At the HSE06 level, Ga2Al3InN6 [No. 1] (remark: doubtful: it includes the strain energy of another functional's geometry) shows a GaAl2N3–GaIn2N3 mixing energy (Cc endmembers as reference) of 24.54 meV per atom.